ordered ZnSe₀.₅Te₀.₅ (P3m1) by WC -> volume 25.2 Å³ per atom
LiSbS2 (C2/c), (001) surface, 8.2 Å film by PBEsol -> EA 4.02 eV